Computed values

hexagonal Cs3AgO in P6_3/mmc, element: Ag | r2SCAN, harmonic | one-dimensional root-mean-square displacement of silver at 298 K from r2SCAN 0.272 Å